DFT results

Compound	Theory	Result
WO(C2H5)F3 + Zn(C2H5)2 → WO(C2H5)2F2 + Zn(C2H5)F (gas-phase ligand exchange)	ωB97X-D3(BJ)	W–F bond distance (reacting bond, first reactant) 1.86 angstrom; Mayer's bond order for the reacting tungsten-fluorine bond in the first-listed reactant 1.00; q(W) (Hirshfeld, reactant 1) 0.90 e; Zn–C interatomic distance for the bond undergoing reaction in the second reactant 1.96 angstrom; Mayer bond index for the Zn-C bond that reacts in the second reactant 0.97; Hirshfeld charge of the zinc atom in the second reactant 0.48 e
the gas-phase protolysis WF6 + PH3 → W(PH2)F5 + HF	ωB97X-D3(BJ)	W–F bond distance (reacting bond, first reactant) 1.84 angstrom; Mayer's bond order for the reacting tungsten-fluorine bond in the first-listed reactant 1.09; q(W) (Hirshfeld, reactant 1) 0.99 e; H–P interatomic distance for the bond undergoing reaction in the second reactant 1.42 angstrom; Mayer bond index for the H-P bond that reacts in the second reactant 0.98